Formula & Space group & Theory & Electronic DOS in a window of about ±0.4 eV centered on the Fermi energy [states/eV per atom] \\
\hline
CaHfCu4Al2 & P-6m2 & GAM & 0.438 \\